compound	symmetry	theory	remark	ΔE_mix vs. I-42m AgCd2TlS4 and I-42m AgZn2TlS4 [meV atom⁻¹]
tetragonal TlCdZnAgS4	I-4	WC	doubtful: it includes the strain energy of another functional's geometry	-2.325